r2SCAN+rVV10 predicts that the 3-cation-layer free-standing (110) slab of α-PbO₂-structured GeO₂ (Pbcn) (pristine surface, indexed using lattice parameters 4.3, 5.3 and 4.8 Å) (remark: not checked against measurements) has a spacing between cation layers 1 and 2 (counted from the surface, mean of both faces) of 3.312 Å. r2SCAN+rVV10 gives the etch step (*O)3Si(CH3) + HF(g) + HF(g) → (*O)3SiF + CH4(g) + HF(g) (HF replacing CH3, with a second HF as the proton's relay) on amorphous SiO2 with 4.1 Si-CH3 per nm² (at the Si that starts bonded to O at 1.62, O at 1.64, O at 1.67 and C at 1.85 Å, whose 1.85 Å bond breaks, 1.45 nm² cell) (remark: may include the release of crowding strain; one patch of a glass that a learned potential made; one site of one small amorphous model) a highest occupied level of the slab (after the step, with any gaseous product gone, relative to vacuum) of -7.54 eV, a lowest unoccupied level of the slab (after the step, with any gaseous product gone, relative to vacuum) of -1.34 eV and a change in the cell's outward dipole (after the step, with any gaseous product gone, from the surface before the step) of -0.19 e Å. r2SCAN+rVV10 predicts that the reaction O-H* + MoO2Cl2 → O-MoO2Cl* + HCl at a full inhibitor layer of acetylacetone (enol) (bound by Hacac + OH* → C5H7O2* + H2O; 3.6 per nm²) on OH-terminated amorphous Al₂O₃ (7.2 OH nm⁻²) (1.11 nm² surface unit cell) (remark: one patch of a glass that a learned potential made; the slab has a lower form) has a Bader charge of the reacting O atom at the transition state of -1.30 e, a Bader charge of the reacting H atom at the transition state of 0.49 e, a Bader charge of the reacting Mo atom at the transition state of 2.56 e and a Bader charge of the reacting Cl atom at the transition state of -0.56 e. RPBE//r2SCAN+rVV10 gives the reaction Zn(C2H5)* + Cl* + C2H6(g) → Zn(C2H5)2* + HCl(g) at a top Zn atom (originally bonded to 4 Cl) on δ-ZnCl₂(100) surface (surface unit cell of 1.82 nm²) (remark: not checked against measurements; a state may be metastable) a reaction energy of the ligand's uptake of 2.19 eV. HSE06 on r2SCAN geometries gives a Zn atom (bonded to 4 O; 3.62 Å from the defect) at an O vacancy holding one H (charge +1; as H on metal; the missing O was bonded to 1 In and 4 Zn; nearest metals Zn at 1.8 Å, Zn at 2.2 Å, In at 2.2 Å, Zn at 2.6 Å and Zn at 2.7 Å) in a-InZnO (In:Zn = 1:5) (remark: such values missed their lab check; a learned potential made the glass) a quadrupole coupling C_Q of ⁶⁷Zn of -24.0 MHz. PBEsol ΔSCF on r2SCAN geometries predicts that titanium-site magnesium (Mg_Ti) in rutile TiO₂ (charge -2, atom: O with 2 Ti at 1.87 to 1.88 Å and 1 Mg at 2.04 Å, 2.0 Å from the defect) (remark: such values missed their lab check) has a core-level O 1s binding-energy shift (relative to the perfect crystal) of -0.17 eV. r2SCAN+rVV10 gives antipolar orthorhombic (Pbca) ZrO2 with La on 6.25% of the cation sites, Gd on 6.25% of the cation sites and compensating vacancies on 3.12% of the O sites (stress-free, one quasi-random Zr28La2Gd2O62 cell) an effective coordination number of O of 3.3 and a mean bond length of O of 2.157 Å. rev-vdW-DF2//r2SCAN+rVV10 gives the reaction InBr2* + F* + HBr(g) → InBr3* + HF(g) at a top In atom (originally bonded to 6 F) on InF3(01-12) (1.17 nm² cell) (remark: not checked against measurements; a state may be metastable) a reaction energy of the ligand's uptake of -0.03 eV.